First-principles data

At the LDA level, ordered GeS₀.₁₂₅Se₀.₈₇₅ (space group Pm) shows a ΔEf of -0.30 eV atom⁻¹.